Calculated properties

| Compound | Symmetry | Method | Volume [Å³ per atom] |
|---|---|---|---|
| NiPtS4 | C2/m | r2SCAN+rVV10 | 17 |
| Nb2Ni | I4/mcm | r2SCAN | 16 |